| Crystal | Space group | Theory | Remark | Spin polarisation of the current along its most favourable direction [%] | Largest altermagnetic splitting between spin-up and spin-down bands [eV] | Average altermagnetic spin splitting [eV] |
|---|---|---|---|---|---|---|
| Mn$_{2}$Rh | I4/mmm | DFT-r2SCAN | not an altermagnet | 0.00 | 0.00 | 0.000 |
| Cu$_{3}$MgV$_{4}$O$_{14}$ | P1 | r2SCAN+U | not an altermagnet | 0.00 | 0.00 | 0.000 |
| Cu$_{3}$SiO$_{4}$ | I$\bar{4}$2m | r2SCAN+U | not an altermagnet | 0.00 | 0.00 | 0.000 |
| Nb$_{4}$CoPt$_{3}$ | Pmm2 | DFT-r2SCAN | not an altermagnet | 0.00 | 0.00 | 0.000 |
| Mn$_{3}$Fe$_{2}$ | R$\bar{3}$m | DFT-r2SCAN | not an altermagnet | 0.00 | 0.00 | 0.000 |
| Gd$_{3}$Ni$_{7}$B$_{2}$ | P6$_{3}$/mmc | DFT-r2SCAN | not an altermagnet | 0.00 | 0.00 | 0.000 |
| Ba$_{2}$CoNi$_{4}$Ge$_{4}$ | C2/m | DFT-r2SCAN | not an altermagnet | 0.00 | 0.00 | 0.000 |
| Mn$_{2}$FeSbO$_{6}$ | Pc | DFT-r2SCAN | not an altermagnet | 0.00 | 0.00 | 0.000 |
| CaCoN | P4$_{2}$/mmc | DFT-r2SCAN | not an altermagnet | 0.00 | 0.00 | 0.000 |
| Co$_{3}$PdN | Pm$\bar{3}$m | DFT-r2SCAN | not an altermagnet | 0.00 | 0.00 | 0.000 |